DFT results

Compound & Space group & Functional & Calculated band gap [eV] \\
\hline
Co3AuNi4 & Cm & HSE06 & 0.0 \\
KMgCuSe2 & P2/c & DD-PBE0 & 3.6 \\